Simulation summary

indium gallium oxide (amorphous, 1 In per 1 Ga), Ga atom (neighbours O at 1.95, 1.95, 1.97 and 1.97 Å; H at 1.55 Å; nearest metal In at 2.82 Å; 1.55 Å from the defect) at interstitial H (charge -1; as H on metal; nearest metals Ga at 1.5 Å, In at 2.0 Å, In at 2.8 Å, Ga at 3.1 Å and In at 3.5 Å) / HSE06 on r2SCAN geometries (remark: such values missed their lab check; a learned potential made the glass; usually not the lowest form at this charge) / nuclear quadrupole coupling constant C_Q of ⁷¹Ga: -30.9 MHz / quadrupolar asymmetry parameter ηQ: 0.63
gallium zinc oxide (amorphous, 2 Ga per 1 Zn), Ga atom (with a share of the trapped electrons; neighbours O at 1.85, 1.88 and 1.97 Å; nearest metal Ga at 2.65 Å; 1.42 Å from the defect) at an O vacancy (charge 0; the missing O was bonded to 2 Ga and 1 Zn; nearest metals Ga at 1.4 Å, Ga at 1.5 Å, Zn at 2.1 Å, Zn at 3.1 Å and Ga at 3.1 Å) / HSE06 on r2SCAN geometries (remark: such values missed their lab check; a learned potential made the glass) / nuclear quadrupole coupling constant C_Q of ⁷¹Ga: 22.4 MHz / quadrupolar asymmetry parameter ηQ: 0.18
amorphous In-Ga oxide (In:Ga = 2:1), Ga atom (bonded to 5 O at 1.87 to 2.14 Å), defect-free, quenched sample 8 / LAK on r2SCAN geometries (remark: such values missed their lab check; a learned potential made the glass) / nuclear quadrupole coupling constant C_Q of ⁷¹Ga: 15.5 MHz
indium gallium oxide (amorphous, 1 In per 5 Ga), Ga atom (bonded to 4 O; 3.11 Å from the defect) at interstitial H (charge +1; as a hydroxyl; nearest metals Ga at 2.5 Å, Ga at 2.6 Å, In at 2.8 Å, Ga at 2.8 Å and Ga at 2.8 Å) / LAK on r2SCAN geometries (remark: such values missed their lab check; a learned potential made the glass; includes a lasting rearrangement of the glass) / nuclear quadrupole coupling constant C_Q of ⁷¹Ga: -28.0 MHz
amorphous In-Ga-Zn oxide (In:Ga:Zn = 1:3:2), Ga atom (bonded to 4 O; 3.57 Å from the defect) at an O vacancy with one H 2.5 Å away (charge -1; as H on metal; the missing O was bonded to 2 In, 1 Ga and 1 Zn; the metals nearest to the vacant site are In at 1.8 Å, In at 1.9 Å, Ga at 2.3 Å, Zn at 2.5 Å and Zn at 3.7 Å) / HSE06 on r2SCAN geometries (remark: such values missed their lab check; a learned potential made the glass; metals trap two of the electrons, and in HSE06 such forms are almost never as stable as charge +1) / nuclear quadrupole coupling constant C_Q of ⁷¹Ga: -10.2 MHz
amorphous indium gallium zinc oxide with an atomic ratio of In:Ga:Zn = 1:4:1, Ga atom (bonded to 4 O; 3.30 Å from the defect) at interstitial H (charge +1; as a hydroxyl; nearest metals Ga at 2.4 Å, Ga at 2.4 Å, Ga at 2.8 Å, Zn at 2.9 Å and Ga at 3.0 Å) / HSE06 on r2SCAN geometries (remark: such values missed their lab check; a learned potential made the glass) / nuclear quadrupole coupling constant C_Q of ⁷¹Ga: -18.2 MHz
amorphous indium gallium zinc oxide with an atomic ratio of In:Ga:Zn = 5:1:3, Ga atom (bonded to 4 O; to 5 O without the defect; 3.56 Å from the defect) at an O vacancy holding one H (charge -1; as H on metal; the missing O was bonded to 2 In and 2 Zn; nearest metals In at 1.7 Å, In at 2.0 Å, Zn at 2.3 Å, Zn at 2.9 Å and Ga at 3.6 Å) / HSE06 on r2SCAN geometries (remark: such values missed their lab check; a learned potential made the glass; it may ionize in a larger cell; metals trap two of the electrons, and in HSE06 such forms are almost never as stable as charge +1) / nuclear quadrupole coupling constant C_Q of ⁷¹Ga: 9.4 MHz
non-crystalline Ga₂O₃, Ga atom (bonded to 4 O; 3.74 Å from the defect) at interstitial H (charge -1; as H on metal; nearest metals Ga at 1.5 Å, Ga at 2.4 Å, Ga at 3.1 Å, Ga at 3.2 Å and Ga at 3.3 Å) / HSE06 on r2SCAN geometries (remark: such values missed their lab check; a learned potential made the glass; usually not the lowest form at this charge) / nuclear quadrupole coupling constant C_Q of ⁷¹Ga: 22.0 MHz